Calculations on interstitial B in RuO2 in P42/mnm (most stable site, B next to 4 O) with r2SCAN (remark: run without spin, though r2SCAN would give the crystal moments) yield a B vibrational energy ħω (lowest of three modes, frozen host lattice) of 92 meV, a B LVM energy (middle of 3 modes, fixed host) of 103 meV and a vibrational quantum hν of B in a rigid host (stiffest of three modes) of 103 meV.